DFT results

| Compound | Symmetry | System | Functional | Remark | Result |
|---|---|---|---|---|---|
| triclinic ordered GaP0.5Sb0.5 | P1 | - | BLYP | - | calculated gap between the highest occupied and lowest unoccupied levels 0.039 eV |
| hexagonal Ni3Ti3Ge2Si(10-10) slab | P-62m | 10.7 Å film | GGA-PBEsol | - | surface energy σ 2.48 J/m² |
| trigonal TlPbCsCl6 | P312 | - | GGA-PBEsol | - | bulk elastic modulus 12 GPa |
| monoclinic CoTe2 (cobalt ditelluride) | C2/m | (110)-oriented surface, 10.0 Å film | MS-PBEl | doubtful: it includes the strain energy of another functional's geometry | surface energy σ 0.76 J/m² |
| Rb2TeBr4I2 | I4/m | - | HSE | - | calculated largest gap near E_F 2.463 eV; calculated gap between the highest occupied and lowest unoccupied levels 2.463 eV |
| Cd3Hg2STe4 | P1 | (010) surface, 4.5 Å film | GGA-PBEsol | - | IP 5.32 eV |
| lithium tungstate-IV(100) slab | - | 9.8 Å film | GGA-PBEsol | - | surface energy σ 0.34 J/m² |
| rhombohedral Cu4Ag2Ni(11-20) slab | R3m | 5.3 Å film | r2SCAN+rVV10 | - | magnetization M 0.09 μ_B/atom |
| trigonal Nb3TiC2Sn2 | P3m1 | As_Sn defect (next to 6 Nb and 6 Sn), 1 in 8 | r²SCAN | - | a 3.254 angstrom; unit-cell edge length c 13.50 angstrom; mean distance between the dopant and its 12 nearest neighbours 3.056 angstrom; change in cell volume per atom -1.271 % |
| rhombohedral Pd4GeSe8 | R-3m | V_Pd^0 defect (site 2 of 2), 26-atom cell | GGA-PBEsol | - | near-Fermi-level density of states (DOS, window half-width ≈ 0.4 eV) 0.470 states/eV per atom |
| Co8LiZn3Ge4 | I4/mmm | - | r²SCAN | - | volumetric mass density 8.793 g/cm3; mean NN distance 2.420 angstrom; a 5.678 angstrom; unit-cell edge length c 11.31 angstrom; Zn–neighbour distance averaged over the 14 closest atoms 2.645 angstrom; Li–neighbour distance averaged over the 14 closest atoms 2.649 angstrom |
| cubic PuBi (plutonium monobismuthide) | Fm-3m | (110)-oriented surface, 11.1 Å film | GGA-PBEsol | not the ground state | surface energy σ 1.00 J/m² |